Simulation summary

Calculations on a neutral Ru-on-Nb antisite in Nb2RuPt [P4/mmm] (32-atom cell, from the pure elements) with r2SCAN meta-GGA yield a formation enthalpy of -0.12 eV.
Calculations on neutral P on the Sb site (P_Sb) in orthorhombic In4PAs2Sb [Pmm2] (32-atom cell, from the pure elements) with WC (remark: doubtful: it includes the strain energy of another functional's geometry) yield a formation enthalpy of -0.04 eV.
Calculations on a neutral Pd vacancy in PtPdTe4 [P21/c] (24-atom cell, from the pure elements) with r2SCAN+rVV10 (remark: doubtful) yield a formation enthalpy of 0.81 eV.
Calculations on a neutral Ti vacancy in BaTiO3 [Amm2] (30-atom cell, from the pure elements) with SevenNet-l3i5 (machine-learned potential) yield a formation enthalpy of 13.58 eV.
Calculations on neutral Nb on the Mo site (Nb_Mo) in trigonal Mo2Nb [P-3m1] (27-atom cell, Nb-rich) with r2SCAN meta-GGA yield a formation enthalpy of -0.24 eV.
Calculations on neutral Al on the Sc site (Al_Sc) in orthorhombic AlSc2N3 [Immm] (30-atom cell, from the pure elements) with DFT-LDA (remark: doubtful: it includes the strain energy of another functional's geometry) yield a formation enthalpy of 2.14 eV.
Calculations on a neutral Se vacancy (V_Se) in NaCl-type magnesium selenide (54-atom cell, Se-rich) with PET-OMat-S (machine-learned potential) yield a formation enthalpy of 4.09 eV.
Calculations on a neutral N vacancy (site 4 of 4) in α-Si3N4 [P31c] (28-atom cell, N-rich) with AM05 (remark: doubtful: it includes the strain energy of another functional's geometry) yield a formation enthalpy of 5.78 eV.
Calculations on neutral Cd on the Fe site (Cd_Fe) in rhombohedral FeCdO2 [R-3m] (28-atom cell, from the pure elements) with DFT (PBEsol) (remark: doubtful: it includes the strain energy of another functional's geometry) yield a formation enthalpy of -0.72 eV.
Calculations on a neutral Cu interstitial defect (Cu_i) in beta-germanium nitride (28-atom cell, N-rich) with DFT (PBE) (remark: doubtful: it includes the strain energy of another functional's geometry) yield a formation enthalpy of 3.33 eV.
Calculations on a neutral Si vacancy in beta-cristobalite SiO2 [I-42d] (24-atom cell, O-rich) with r2SCAN+rVV10 (remark: doubtful: it includes the strain energy of another functional's geometry) yield a formation enthalpy of 7.25 eV.
With DFT (PBEsol), we obtain for a neutral Li interstitial defect (Li_i) in trigonal Ga2CO [P3m1] (36-atom cell, from the pure elements) a formation enthalpy of -0.64 eV.
With SevenNet-l3i5+D3(BJ) (machine-learned potential), we obtain for a neutral Mo vacancy (site 1 of 3) in WMo3S8 [Pmm2] (24-atom cell, from the pure elements) a formation enthalpy of 5.06 eV.
With r2SCAN+SOC, we obtain for neutral interstitial W (W_i) in hexagonal MoW2NbS8 [P-6m2] (36-atom cell, from the pure elements) (remark: doubtful: it includes the strain energy of another functional's geometry) a formation enthalpy of 3.42 eV.
Calculations on a neutral Ge vacancy (V_Ge) (4-fold site) in orthorhombic Sr2LiGe3 [Pnnm] (48-atom cell, from the pure elements) with MACE-MPA-0 (machine-learned potential) yield a formation enthalpy of 1.30 eV.
Calculations on a neutral O vacancy (next to 1 Al and 1 Nb) in Pb2AlNbO6 [P4/mmm] (30-atom cell, from the pure elements) with DFT (PBE) yield a formation enthalpy of 5.01 eV.